Simulation summary

GeSiCSn in Pmm2, at p = 4.5 GPa by GGA-PBEsol -> maximum first-shell C–neighbour separation r_max 1.883 Å, dilatation ΔV/V -4.199 %